1. Ge4SiC [P3m1], neutral Si-on-Ge antisite (site 3 of 4), 24-atom cell: GGA-PBEsol DOS near EF (about ±0.4 eV) 0.118 states/eV per atom
2. rhombohedral Fe3Co3O8 [R-3m]: GGA-PBEsol DOS near EF (about ±0.4 eV) 0.720 states/eV per atom, spin polarization ratio near the Fermi energy -84.25 %, maximum site-projected spin moment 2.230 Bohr magnetons
3. HfTi3Si4 [Pm], neutral Si vacancy (site 1 of 4), 32-atom cell: GGA-PBEsol DOS near EF (about ±0.4 eV) 0.517 states/eV per atom
4. NbSiC2 [P63mc], neutral Si-on-Nb antisite, 32-atom cell: BLYP DOS near EF (about ±0.4 eV) 0.384 states/eV per atom
5. hexagonal ordered Hf0.5Zr0.5N [P-6m2], -1.2% biaxial strain in the (0001) plane: DFT-LDA DOS near EF (about ±0.4 eV) 0.247 states/eV per atom
6. tetragonal Mg2PtAg [P4/mmm]: WC DOS near EF (about ±0.4 eV) 0.312 states/eV per atom
7. W2MoSi6 [Immm]: GGA-PBEsol DOS near EF (about ±0.4 eV) 0.135 states/eV per atom
8. trigonal In6N5P [P3m1], Sn-for-In substitution (site 6 of 6), 5.56% Sn-doped: TPSS DOS near EF (about ±0.4 eV) 0.086 states/eV per atom